First-principles data

wurtzite zinc(II) oxide, Cu_Zn-N_O complex, charge 0, spin 1, about C1 symmetry, nucleus: Cu with 1 N at 1.82 Å and 3 O at 1.98 to 2.02 Å, part of the defect and with the most spin | DD-PBE0 on HSE06 geometries (remark: transition-metal guests' couplings missed their lab check; the orbital term is left out, and may be large) | anisotropic part (A∥ − A_iso)/2 of the ⁶³Cu hyperfine interaction: 138 MHz